{"formula": "EuFeO2", "sg": "P4/mmm", "xc": "r2SCAN", "ΔEf [eV atom⁻¹]": -2.3}
{"formula": "LiCa2AlSi2", "sg": "Pmc21", "xc": "r2SCAN", "ΔEf [eV atom⁻¹]": -0.5}
{"formula": "MgFeGe", "sg": "P4/nmm", "xc": "r2SCAN", "ΔEf [eV atom⁻¹]": -0.2}
{"formula": "LiMn2F6", "sg": "Pc", "xc": "r2SCAN+U", "ΔEf [eV atom⁻¹]": -2.9}
{"formula": "Hg3TeI4", "sg": "P1", "xc": "HSE06", "ΔEf [eV atom⁻¹]": -0.4}
{"formula": "Ba2LaTaO6", "sg": "P21/c", "xc": "HSE06", "ΔEf [eV atom⁻¹]": -3.2}
{"formula": "RhPt4Al3", "sg": "Pbam", "xc": "PBE", "ΔEf [eV atom⁻¹]": -0.9}
{"formula": "stibiotantalite (TaSbO4)", "xc": "r2SCAN", "ΔEf [eV atom⁻¹]": -2.4}
{"formula": "CsLi2Bi", "sg": "Fm-3m", "xc": "r2SCAN+rVV10", "ΔEf [eV atom⁻¹]": -0.4}
{"formula": "CsCu2Br3", "sg": "Cmcm", "xc": "r2SCAN+rVV10", "ΔEf [eV atom⁻¹]": -0.9}
{"formula": "Cs4KAuSn4", "sg": "I-4", "xc": "r2SCAN", "ΔEf [eV atom⁻¹]": -0.3}
{"formula": "Zr2CoH5", "sg": "I4cm", "xc": "r2SCAN", "ΔEf [eV atom⁻¹]": -0.4}
{"formula": "Pb2InBr4Cl", "sg": "I4/mcm", "xc": "r2SCAN+rVV10", "ΔEf [eV atom⁻¹]": -1.1}
{"formula": "As2TeS2", "sg": "Cm", "xc": "r2SCAN+rVV10", "ΔEf [eV atom⁻¹]": -0.1}
{"formula": "Na2VIO7", "sg": "P-1", "xc": "r2SCAN+U", "ΔEf [eV atom⁻¹]": -1.5}
{"formula": "Li2GaBO4", "sg": "Pc", "xc": "r2SCAN", "ΔEf [eV atom⁻¹]": -2.4}
{"formula": "CaSn(BO3)2", "sg": "P63/m", "xc": "r2SCAN", "ΔEf [eV atom⁻¹]": -2.6}
{"formula": "ScSI", "sg": "Pmmn", "xc": "PBE", "ΔEf [eV atom⁻¹]": -1.7}
{"formula": "LiNbO3-type FeScO3", "sg": "R3c", "xc": "r2SCAN+U", "ΔEf [eV atom⁻¹]": -2.8}
{"formula": "PaPtGe", "sg": "Pnma", "xc": "r2SCAN", "ΔEf [eV atom⁻¹]": -0.9}
{"formula": "ordered BaTe0.8Se0.2", "sg": "I4/m", "xc": "r2SCAN+rVV10", "ΔEf [eV atom⁻¹]": -2.2}
{"formula": "MnRhIr", "sg": "P4/mmm", "xc": "r2SCAN", "ΔEf [eV atom⁻¹]": -0.3}
{"formula": "Cs2TaO2N", "sg": "Cmcm", "xc": "HSEsol", "ΔEf [eV atom⁻¹]": -1.8}
{"formula": "Ca2(CN2)Cl2", "sg": "C2/m", "xc": "r2SCAN", "ΔEf [eV atom⁻¹]": -1.8}